Simulation summary

HSE06 on r2SCAN geometries predicts that a Zn atom (neighbours O at 1.92, 1.93 and 2.02 Å; H at 1.87 Å; nearest metal Ga at 2.93 Å; 1.87 Å from the defect) at an O vacancy holding one H (charge +1; as H on metal; the missing O was bonded to 2 In and 2 Zn; nearest metals Zn at 1.9 Å, In at 2.0 Å, In at 2.4 Å, Zn at 2.5 Å and Zn at 3.8 Å) in amorphous InGaZnO4 (remark: such values missed their lab check; a learned potential made the glass; the sign means little, as η is near 1) has a C_Q(⁶⁷Zn) of -28.7 MHz and an EFG asymmetry parameter η of 0.92.